Simulation summary

GFN1-xTB (tight binding) gives Co4NiSi10 (C2/m) (+0.8% uniaxial strain along [001]) a strain energy of 0.225 meV atom⁻¹ and a uniaxial tensile stress (negative in compression) of 0.624 GPa.

GGA-PBEsol gives ordered Cd₀.₈Hg₀.₂Te (R3m, #160) (under biaxial strain of -1.6% in the (0001) plane) a strain energy of 4.393 meV atom⁻¹ and a ⟨σ∥⟩ (tension positive) of -1.210 GPa.

PBE+D3(BJ) gives a sheet of In2TeSe (+2% biaxial strain in its plane) a strain energy of 5.567 meV atom⁻¹ and an average in-plane stress (tensile positive) of 1.128 N/m.

GGA-PBEsol gives cotunnite (lead chloride) (Pnma, #62) (uniaxially strained by +0.8% along [100]) a strain energy of 0.156 meV atom⁻¹ and a uniaxial tensile stress (negative in compression) of 0.243 GPa.

GGA-PBEsol gives the strontium hafnium titanium oxide Sr₃HfTi₂O₉ (P4/mmm, #123) (under biaxial strain of -0.5% in the (100) plane) a strain energy of 0.910 meV atom⁻¹ and a ⟨σ∥⟩ (tension positive) of -2.074 GPa.

PET-OMat-S (machine-learned potential) predicts that the scandium aluminum nitride Sc₅Al₂N₇ (R3̄m, #166) (under biaxial strain of +0.5% in the (0001) plane) has a strain energy of 0.796 meV atom⁻¹ and a ⟨σ∥⟩ (tension positive) of 2.390 GPa.

GGA-PBE predicts that Fe3PtNi3 (R3m) (+2.4% biaxial strain in the (0001) plane, other dimensions held) (remark: doubtful) has a strain energy of 17.76 meV atom⁻¹.

GGA-PBEsol gives the magnesium cadmium zinc oxide MgCd₂Zn₃O₆ (Cm, #8) (+3% strain along [001], no Poisson relaxation) a strain energy of 5.721 meV atom⁻¹ and a uniaxial tensile stress (negative in compression) of 4.863 GPa.

SevenNet-l3i5 (machine-learned potential) gives the sodium iron antimonide NaFe₄Sb₁₂ (Im3̄, #204) (under biaxial strain of +4.5% in the (001) plane) a strain energy of 38.52 meV atom⁻¹ and a ⟨σ∥⟩ (tension positive) of 5.347 GPa.

GGA-PBEsol predicts that lithium niobate (P2₁/c, #14) (-2.25% strain along [100], no Poisson relaxation) has a strain energy of 1.704 meV atom⁻¹ and a uniaxial tensile stress (negative in compression) of -2.020 GPa.

r²SCAN predicts that the lanthanum bismuth aluminum oxide LaBiAl₂O₆ (R32, #155) (under biaxial strain of +1% in the (0001) plane) has a strain energy of 3.050 meV atom⁻¹ and a ⟨σ∥⟩ (tension positive) of 4.441 GPa.

non-SCC DFTB (tight binding) predicts that SiO2 (P6222) (+2% biaxial strain in the (11-20) plane) has a strain energy of 7.065 meV atom⁻¹ and a ⟨σ∥⟩ (tension positive) of 4.353 GPa.

GFN1-xTB (tight binding) predicts that ordered GaP₀.₅As₀.₅ (Pm, #6) (under biaxial strain of -1.2% in the (010) plane) has a strain energy of 2.623 meV atom⁻¹ and a ⟨σ∥⟩ (tension positive) of -1.520 GPa.

PET-MAD-S 1.6 (machine-learned potential) predicts that B₂NP (R3m, #160) (under biaxial strain of +2% in the (0001) plane) has a strain energy of 10.04 meV atom⁻¹ and a ⟨σ∥⟩ (tension positive) of 9.020 GPa.

GGA-PBE gives the strontium zirconium titanium oxide Sr₂ZrTiO₆ (Fm3̄m, #225) (uniaxially strained by -1% along [001]) a strain energy of 1.252 meV atom⁻¹ and a uniaxial tensile stress (negative in compression) of -2.888 GPa.

MACE-MPA-0+D3(BJ) (machine-learned potential) gives BaPbHfZrO₆ (Pmmm, #47) (uniaxially strained by -1% along [010]) a strain energy of 0.977 meV atom⁻¹ and a uniaxial tensile stress (negative in compression) of -2.138 GPa.

GFN1-xTB (tight binding) gives ordered Sn₀.₂₅Si₀.₂₅Ge₀.₅ (P3m1, #156) (uniaxially strained by -2.4% along [112̄0]) a strain energy of 3.445 meV atom⁻¹ and a uniaxial tensile stress (negative in compression) of -1.691 GPa.

PET-OMAD-S (machine-learned potential) gives the tantalum germanide Ta₅Ge₃ (I4/mcm, #140) (under biaxial strain of +0.5% in the (001) plane) a strain energy of 0.852 meV atom⁻¹ and a ⟨σ∥⟩ (tension positive) of 1.666 GPa.

MACE-MPA-0 (machine-learned potential) predicts that zinc aluminate spinel (under biaxial strain of +3% in the (001) plane) has a strain energy of 13.44 meV atom⁻¹ and a ⟨σ∥⟩ (tension positive) of 7.088 GPa.

PET-MAD-S 1.6 (machine-learned potential) gives BST50 (Amm2, #38) ((001) biaxial strain, ε∥ = +3%, ε⊥ = 0) a strain energy of 25.35 meV atom⁻¹ and a ⟨σ∥⟩ (tension positive) of 10.09 GPa.

PET-MAD-S 1.6 (machine-learned potential) predicts that the cesium scandium chloride CsScCl₄ (P4₂/nmc, #137) (under biaxial strain of -2% in the (001) plane) has a strain energy of 2.005 meV atom⁻¹ and a ⟨σ∥⟩ (tension positive) of -0.445 GPa.

MACE-MPA-0 (machine-learned potential) predicts that the magnesium manganese aluminum selenide Mg₂Mn₃AlSe₈ (R3̄m, #166) (under biaxial strain of -1% in the (112̄0) plane) has a strain energy of 1.354 meV atom⁻¹ and a ⟨σ∥⟩ (tension positive) of -0.944 GPa.

r²SCAN predicts that Au2InGaO4 (C2/m) (-2% uniaxial strain along [001]) has a strain energy of 2.908 meV atom⁻¹ and a uniaxial tensile stress (negative in compression) of -3.486 GPa.

Tersoff (force field) gives Ge₅Si₉ (R3m, #160) (under biaxial strain of -4.5% in the (0001) plane) a strain energy of 57.41 meV atom⁻¹ and a ⟨σ∥⟩ (tension positive) of -10.21 GPa.

MACE-MPA-0 (machine-learned potential) predicts that C₃Si₂ (R3m, #160) ((112̄0) biaxial strain, ε∥ = -3%, ε⊥ = 0) has a strain energy of 30.60 meV atom⁻¹ and a ⟨σ∥⟩ (tension positive) of -17.77 GPa.

PET-OMAD-S (machine-learned potential) predicts that the niobium tungsten oxide NbW₃O₈ (Cmmm, #65) (uniaxially strained by +3% along [001]) (remark: doubtful: the cells may differ in a second way, such as a distortion that only some of them made, so their differences needn't come from the stated change) has a strain energy of 30.94 meV atom⁻¹ and a uniaxial tensile stress (negative in compression) of 9.381 GPa.

GGA-PBE predicts that TiSiC₂ (P6₃mc, #186) (uniaxially strained by +3% along [0001]) has a strain energy of 10.01 meV atom⁻¹ and a uniaxial tensile stress (negative in compression) of 9.215 GPa.

Tersoff (force field) gives ordered Si₀.₅Ge₀.₅ (R3̄m, #166) (under biaxial strain of +3% in the (101̄0) plane) a strain energy of 20.67 meV atom⁻¹ and a ⟨σ∥⟩ (tension positive) of 4.970 GPa.

GGA-PBE gives Al4P3As (Amm2) (-3.6% biaxial strain in the (001) plane) a strain energy of 23.19 meV atom⁻¹ and a ⟨σ∥⟩ (tension positive) of -4.984 GPa.

GGA-PBE gives the sodium tin phosphide NaSnP (P6₃mc, #186) (under biaxial strain of +2% in the (101̄0) plane) a strain energy of 4.020 meV atom⁻¹ and a ⟨σ∥⟩ (tension positive) of 1.181 GPa.

EAM (force field) gives CoNiAl intermetallic (P3m1, #156) (under biaxial strain of -2.25% in the (101̄0) plane) a strain energy of 10.76 meV atom⁻¹ and a ⟨σ∥⟩ (tension positive) of -6.709 GPa.

SevenNet-0+D3(BJ) (machine-learned potential) predicts that BiSbSeTe₂ (P2₁/m, #11) ((010) biaxial strain, ε∥ = +2.4%, ε⊥ = 0) has a strain energy of 8.180 meV atom⁻¹ and a ⟨σ∥⟩ (tension positive) of 1.494 GPa.